Calculated properties

When HfZr2Ni3PdAs4 (Pm) is calculated with r2SCAN, the density of states at the Fermi level with spin-orbit coupling is 0.14 per eV per atom.
We ran r2SCAN on Ca2PdPt4Ge3 (P-4m2) and found that its density of states at the Fermi level with spin-orbit coupling is 0.42 per eV per atom.
We ran r2SCAN on W2Mn5SiB2 (P4/mbm) and found that its density of states at the Fermi level with spin-orbit coupling is 0.51 per eV per atom and its cohesive energy per atom with spin-orbit coupling (SOC) is 5.01 eV/atom.
When Pd6Ag5Bi (Cmmm) is calculated with r2SCAN, the density of states at the Fermi level with spin-orbit coupling is 0.31 per eV per atom.